Formula; System; Theory; Hirshfeld charge of the phosphorus atom [e]; q_Hirshfeld(terminal O on central P) [e]; Hirshfeld charge per hydroxo ligand [e]
gaseous PO(OH)2⁻; singlet, anion of: dihydroxooxophosphorus; ωB97X-D3(BJ); 0.05; -0.56; -0.25